Calculated properties

Q: What does ωB97X-D3(BJ) give for the transition state of the gas-phase reaction Ru(dmpd)2 + C6H5OH → Ru(OC6H5)(dmpd) + Hdmpd (singlet path; second reactant: a molecular model of a phenolic hydroxyl; surface modeled: an oxidised carbon mask, or a resist; Hdmpd: 2,4-dimethyl-1,3-pentadiene, dmpd: 2,4-dimethylpentadienyl)?
A: The magnitude of the imaginary frequency is 1377 cm-1 and the total Hirshfeld charge on the first reactant's atoms is 0.10 e.

Task: estimate the ωB97X-D3(BJ) result for the transition state of the gas-phase protolysis SiBr(OH)3 + H2O → Si(OH)4 + HBr (singlet path).
Answer: magnitude of the imaginary frequency 88 cm-1 and total Hirshfeld charge on the first reactant's atoms -0.27 e